Simulation summary

| Compound | Symmetry | System | Functional | Result |
|---|---|---|---|---|
| CaMg2WN4 | Pmn21 | - | r2SCAN, of the electrons alone, at long wavelengths | birefringence Δn 0.055; optical index n 2.155 |
| hexagonal GeSb2Te4 | - | temperature: 600, bands: hse06, carriers: holes, doping: 19 | strained cells' stresses (r2SCAN+rVV10) | input longitudinal modulus for the AMSET calculation 66 GPa |
| AlRu4SiTaTi | P4/mmm | - | DFT-HSE06 | computed band-gap energy 0.31 eV |
| Cu3Li2Na3O12Ti4 | P-62m | - | r2SCAN+U | optical permittivity ε_opt 4.94; min ω_opt(Γ) 68 1/cm; frequency of the highest optical mode at the Γ point (LO–TO splitting included) 772 1/cm; wavenumber of the lowest infrared-active vibration 163 1/cm; birefringence Δn at zero frequency 2.36 |
| ScGa3HO5 | C2/m | - | DFT-HSE06 | magnetic moment 0.00 μB per atom |
| BGdO5Si | P21/c | temperature: 300 | Boltzmann equation in PET-OMat, on a structure that the potential relaxed and DFT didn't | coherence (tunnelling) conductivity normalised to total κL at 300 K (BTE, MLIP force constants) 6.27 %; relative contribution of four-phonon processes to the scattering of heat-carrying modes at 300 K, from the Boltzmann transport equation with a machine-learned potential 2.2 %; mean free path above which phonons carry half of the heat at 300 K (Boltzmann transport, machine-learned potential) 48.1 nm; κ_lat (a axis, 300 K, MLIP-BTE) 5.75 W/(m K); κ_lat along the b axis at 300 K from the phonon Boltzmann equation with a machine-learned potential 6.83 W/(m K); phonon thermal conductivity along the c axis at 300 K from the BTE with an ML potential 5.72 W/(m K) |
| GeSSe | P-3m1 | - | DFT-r2SCAN | magnetic moment 0.00 μB per atom |
| double perovskite Bi2CrFeO6 | - | - | DFT-r2SCAN | cell volume per atom 12.2 Å^3/atom |
| Ge3LiN4 | Aea2 | - | r2SCAN+rVV10 | rigidity modulus 86 GPa; tensile modulus 212 GPa |
| B2F7NO | P1 | - | the Bethe-Salpeter equation for an X-ray absorption spectrum (on r2SCAN's bands) | X-ray absorption cross section at the first maximum of the oxygen K edge from the Bethe–Salpeter equation 10.11 Mb |
| AgO3Te | P21/m | - | DFT-r2SCAN | computed band-gap energy 1.75 eV |
| C2Cr3N | P-62m | spin-orbit: if heavy | DFT-r2SCAN | electrical resistivity due to phonon scattering at 300 K in the direction of highest conductivity (r²SCAN plus any spin-orbit coupling correction) 5.22 μΩ cm; resistivity anisotropy ρ_max/ρ_min (r2SCAN, with any spin-orbit correction) 1.55; phonon-limited resistivity at 77 K from the Ziman formula (r2SCAN, including any spin-orbit correction) 0.12 μΩ cm; d ln ρe-ph/dT at T = 300 K (r2SCAN, SOC-corrected where applicable) 0.542 % per K; r2SCAN Drude scattering time τ of electrons at 300 K, including any SOC correction 46.1 fs; bare plasma frequency from the r2SCAN functional, after any correction for spin-orbit effects 3.93 eV |